transfer of one chlorine atom from Al(CH₃)₂Cl* to the surface, leaving Al(CH₃)₂*, on Al₃Sc(111) (Al/Sc-terminated, 8.6 preadsorbed CH₃/nm²), 1.16 nm² of surface per periodic cell / rev-vdW-DF2 / TS Al···Cl distance (bond cleavage) 3.08 Å / magnitude of the imaginary vibrational wavenumber at the saddle point, slab kept rigid 38 cm-1 / q_Bader(ads) at the TS -0.70 e / zero-point energy correction to the forward activation energy 0.00 eV